First-principles data

Within r2SCAN, Ag6Au2Al (C2/m) is found to have a 450 nm reflectance of 71 %, a 550 nm reflectance of 74 %, a 633 nm reflectance of 78 % and a 650 nm reflectance of 79 %.
MoCuAl2 (Cmmm) was studied in r2SCAN, where its 450 nm reflectance equals 51 %, its 550 nm reflectance equals 53 %, its 633 nm reflectance equals 53 % and its 650 nm reflectance equals 54 %.
Within r2SCAN, Ti2Co (Cmcm) is found to have a 450 nm reflectance of 53 %, a 550 nm reflectance of 54 %, a 633 nm reflectance of 57 % and a 650 nm reflectance of 57 %.
ScB12 (Fm-3m) was studied in r2SCAN, where its 450 nm reflectance equals 38 %, its 550 nm reflectance equals 34 %, its 633 nm reflectance equals 31 % and its 650 nm reflectance equals 29 %.
Within r2SCAN, YNiZn (Pnma) is found to have a 450 nm reflectance of 62 %, a 550 nm reflectance of 56 %, a 633 nm reflectance of 58 % and a 650 nm reflectance of 58 %.
V3Cr2Ga (P4/mmm) was studied in r2SCAN, where its 450 nm reflectance equals 57 %, its 550 nm reflectance equals 56 %, its 633 nm reflectance equals 52 % and its 650 nm reflectance equals 52 %.
Within r2SCAN, ZrNi4Ir (F-43m) is found to have a 450 nm reflectance of 54 %, a 550 nm reflectance of 59 %, a 633 nm reflectance of 57 % and a 650 nm reflectance of 58 %.
Within r2SCAN, Ca2RuRhSi2 (P-4m2) is found to have a 450 nm reflectance of 40 %, a 550 nm reflectance of 46 %, a 633 nm reflectance of 50 % and a 650 nm reflectance of 52 %.
Within r2SCAN+rVV10, SrHf4S8 (C2/m) is found to have a 450 nm reflectance of 31 %, a 550 nm reflectance of 18 %, a 633 nm reflectance of 13 % and a 650 nm reflectance of 12 %.
Within r2SCAN, Y2RhGe (P21/m) is found to have a 450 nm reflectance of 42 %, a 550 nm reflectance of 51 %, a 633 nm reflectance of 53 % and a 650 nm reflectance of 53 %.
LaMgGa3 (Cmcm) was studied in r2SCAN, where its 450 nm reflectance equals 53 %, its 550 nm reflectance equals 49 %, its 633 nm reflectance equals 50 % and its 650 nm reflectance equals 51 %.
Within r2SCAN, YPtSi (I41md) is found to have a 450 nm reflectance of 37 %, a 550 nm reflectance of 54 %, a 633 nm reflectance of 59 % and a 650 nm reflectance of 60 %.
Within r2SCAN, Mg6In5Al (Immm) is found to have a 450 nm reflectance of 85 %, a 550 nm reflectance of 84 %, a 633 nm reflectance of 81 % and a 650 nm reflectance of 80 %.
Within r2SCAN, LaNiCuSn2 (P4/nmm) is found to have a 450 nm reflectance of 42 %, a 550 nm reflectance of 44 %, a 633 nm reflectance of 45 % and a 650 nm reflectance of 46 %.
Within r2SCAN, Ta4Cr3Fe (Pmmm) is found to have a 450 nm reflectance of 56 %, a 550 nm reflectance of 55 %, a 633 nm reflectance of 53 % and a 650 nm reflectance of 53 %.
Sc4PdCu2In (R-3m) was studied in r2SCAN, where its 450 nm reflectance equals 39 %, its 550 nm reflectance equals 41 %, its 633 nm reflectance equals 43 % and its 650 nm reflectance equals 44 %.
Within r2SCAN, BaRh2Ga2 (I4/mmm) is found to have a 450 nm reflectance of 51 %, a 550 nm reflectance of 47 %, a 633 nm reflectance of 55 % and a 650 nm reflectance of 55 %.
Within r2SCAN, Zr2PtAl3 (R-3m) is found to have a 450 nm reflectance of 47 %, a 550 nm reflectance of 55 %, a 633 nm reflectance of 54 % and a 650 nm reflectance of 56 %.
Within r2SCAN, Ni4AlGe3 (Cm) is found to have a 450 nm reflectance of 44 %, a 550 nm reflectance of 51 %, a 633 nm reflectance of 53 % and a 650 nm reflectance of 53 %.
La2Pd4ZnSi3 (P-4m2) was studied in r2SCAN, where its 450 nm reflectance equals 42 %, its 550 nm reflectance equals 50 %, its 633 nm reflectance equals 52 % and its 650 nm reflectance equals 52 %.
Within r2SCAN, W3MoAl (C2/m) is found to have a 450 nm reflectance of 56 %, a 550 nm reflectance of 58 %, a 633 nm reflectance of 57 % and a 650 nm reflectance of 57 %.
NbGa (Cmcm) was studied in r2SCAN, where its 450 nm reflectance equals 47 %, its 550 nm reflectance equals 49 %, its 633 nm reflectance equals 52 % and its 650 nm reflectance equals 53 %.
Cu5Au (Amm2) was studied in r2SCAN, where its 450 nm reflectance equals 60 %, its 550 nm reflectance equals 67 %, its 633 nm reflectance equals 68 % and its 650 nm reflectance equals 68 %.
Within r2SCAN, CaY2 (I4/mmm) is found to have a 450 nm reflectance of 57 %, a 550 nm reflectance of 59 %, a 633 nm reflectance of 60 % and a 650 nm reflectance of 60 %.